ZnPbH₆ in R-3m, rhombohedral / PBEsol / formation energy: 0.5 eV per atom
LiScInAl in Pmmm, orthorhombic / RPA@r²SCAN / formation energy: -0.3 eV per atom
KIn₂TiCl₆ in R3, rhombohedral / WC (remark: doubtful: it includes the strain energy of another functional's geometry) / formation energy: -1.5 eV per atom
GaB3N3As in P3m1 / r2SCAN / formation energy: -0.2 eV per atom
UWB₄ in Cmmm, orthorhombic / LDA (remark: doubtful: it includes the strain energy of another functional's geometry) / formation energy: -0.5 eV per atom
YAg₂Al₂ in I4/mmm, tetragonal / PBEsol+SOC / formation energy: -0.3 eV per atom
silicon ditelluride in P6₃/mmc, hexagonal / PET-OMat-S (machine-learned potential) (remark: doubtful: it includes the strain energy of another functional's geometry) / formation energy: 0.3 eV per atom
Y₂TaMoCSi₂ in Cm, monoclinic / LDA (remark: doubtful: it includes the strain energy of another functional's geometry) / formation energy: -0.6 eV per atom
Sc4RhNi2Zn in R-3m / LDA (remark: doubtful: it includes the strain energy of another functional's geometry) / formation energy: -0.6 eV per atom
Pd₄Ag₂ZnHg in P4/mmm, tetragonal / PBEsol / formation energy: -0.2 eV per atom
CoPt₆In in P4/mmm, tetragonal / LDA (remark: not the ground state) / formation energy: -0.2 eV per atom
Pt2NiAgCu8 in P2/m / MACE-MPA-0 (machine-learned potential) / formation energy: 0.0 eV per atom